Calculated properties

Rh8 Ru1, (100) thin film, ~8 Å thick ({110} of the parent cubic lattice), outermost Rh replaced by Au by HSE06 (remark: doubtful) -> near-Fermi-level density of states (DOS, window half-width ≈ 0.2 eV) 0.943 states/eV per atom
kotulskite (PdTe) (space group P63/mmc), Ta substituting for Pd, 1 in 16 by optPBE-vdW (remark: doubtful: it includes the strain energy of another functional's geometry) -> substitutional energy 0.90 eV
Ti3Ta4NbC4 (space group P3m1), neutral Ti-on-Ta antisite (site 3 of 4), 48-atom cell by HSE06 -> near-Fermi-level density of states (DOS, window half-width ≈ 0.4 eV) 0.449 states/eV per atom
Cr1 Li1 Se2, (112̄0) thin film, ~7 Å thick ({110} of the parent cubic lattice), outermost Li replaced by Na by WC -> magnetic moment 0.75 Bohr magnetons per atom
As1 Sn3 Te2 (110) (space group I4/mmm), 9.1 Å thin film by r2SCAN -> E_vac − E_F 4.61 eV
Ni3 Zn4 (space group P6₃/m), neutral C interstitial, 28-atom supercell, Ni-rich conditions by WC (remark: doubtful: it includes the strain energy of another functional's geometry) -> defect formation enthalpy ΔH_f 2.03 eV
ordered Zr₀.₇₅Ti₀.₂₅As (space group P3m1) by optB86b-vdW -> near-Fermi-level density of states (DOS, window half-width ≈ 0.4 eV) 0.419 states/eV per atom
Fe1 Ga1 Mn2 (space group P4/mmm), neutral missing Ga atom, cell size N_atoms = 32 by r2SCAN (remark: doubtful: it relaxed to a cell whose proportions differ from the given one's by over 8%) -> near-Fermi-level density of states (DOS, window half-width ≈ 0.4 eV) 0.585 states/eV per atom, DOS spin polarization near E_F -53.37 %, net magnetic moment of the simulation cell (spin only) 76.01 Bohr magnetons, highest spin moment of any atom 3.643 Bohr magnetons